Simulation summary

P63/mmc Ti3Al(0001) on P6322 BaAl2O4(0001) / r2SCAN+rVV10 / minimum distance across the interface d_min: 2.03 angstrom / interface dipole: 1.39 eV
Al on O-terminated diamond(001) / r2SCAN meta-GGA / interfacial energy σ: -5.18 J m-2
KTaO3/LaAlxGa1−xO3 (x = 0.5) heterojunction on a (001) LaGaO3 substrate / a dielectric-dependent hybrid with spin–orbit coupling / barrier height for holes going from KTaO3 to LaAl0.5Ga0.5O3: -0.238 eV / computed bandgap of KTaO3: 3.861 eV / computed bandgap of LaAl0.5Ga0.5O3: 5.663 eV
ZnSiN2(100) with an InBi(001) overlayer / r2SCAN+rVV10 with HSE06 band edges (remark: this method failed a lab check: a barrier's change between two metals on one substrate) / barrier height ΦBn: 2.72 eV / barrier height ΦBp: 2.16 eV
interface between W(110) and TiSi(210) (FeB type) / r2SCAN+rVV10 / work of separation: 4.40 J m-2 / adhesion work (no more than twice the surface energy of the metal): 4.40 J m-2 / wetting angle θ: 83 ° / film–substrate separation: 1.89 angstrom
interface between TiN(001) and Ti-terminated PbTiO3(100) (tetragonal perovskite type) / r2SCAN+rVV10 with HSE06 band edges / barrier height ΦBn: 0.46 eV
ZrW2(111) grown on Si2N2O(110) / r2SCAN+rVV10 / minimum distance across the interface d_min: 2.24 angstrom / interface dipole: -0.93 eV
cubic LaAlO3(110) grown on Bi2MoO6(120) / r2SCAN+rVV10 / work of separation: 1.25 J m-2 / minimum distance across the interface d_min: 1.87 angstrom / interface dipole: -0.56 eV